First-principles data

## TiNbNi2Zn2 (P-3m1)
DFT-PBEsol results
volume: 13 Å³ per atom

## TaFe4Rh (F-43m), Ni substituting for Fe, 1 in 16
hybrid DFT (HSE06) results
density of states within about 0.4 eV of the Fermi level: 0.549 states/eV per atom
spin polarisation near the Fermi level: -36.36 %
net spin moment of the cell: 41.54 μB
largest spin moment on one atom: 2.935 μB

## 2H-VS2 (P63/mmc), sheet, 4 layers
DFT (LDA) results
density of states within about 0.2 eV of the Fermi level: 1.007 states/eV per atom
largest spin moment on one atom: 0.002 μB

## orthorhombic CaGeO3 perovskite, Pt-on-Ca substitution, 1 out of 8
hybrid DFT (HSE06) results
substitution energy: 8.2 eV

## alpha-OSn (P4/nmm, tetragonal), Mn-on-Sn substitution, 1 out of 16
r2SCAN+rVV10 results
density of states within about 0.4 eV of the Fermi level: 0.025 states/eV per atom
spin polarisation near the Fermi level: 0.48 %
net spin moment of the cell: 5 μB
largest spin moment on one atom: 4.221 μB

## CsCO3 (R-3c)
DFT-PBEsol results
formation energy: -1.4 eV per atom

## rhombohedral C3Cr2NTi2 (R-3m, rhombohedral), (11-20) surface plane, 7.3 Å thick layer
DFT-PBEsol results
computed band gap: 0.0 eV

## monoclinic Fe2Si4Zr3 (C2/m, monoclinic)
DFT-PBEsol results
bulk modulus: 171 GPa

## InGa5Sb6 (P-4m2), Al substituting for Ga (site 3 of 3), 1 in 10
r2SCAN+SOC results
computed gap between filled and empty levels: 0.146 eV

## cubic Ba2O6PdY (Fm-3m, cubic), La-on-Y substitution, 1 out of 4
optB86b-vdW results
density of states within about 0.4 eV of the Fermi level: 0.801 states/eV per atom

## scheelite GeHfO4, W-on-Ge substitution, 1 out of 4
mBEEF results
net spin moment of the cell: 2 μB
largest spin moment on one atom: 1.477 μB

## tetragonal Ag5Ga3Sr2 (P-4m2, tetragonal), neutral Sr vacancy, pure-element reservoirs, 30-atom supercell
BEEF-vdW results
remark: doubtful: it includes the strain energy of another functional's geometry
formation energy: 2.6 eV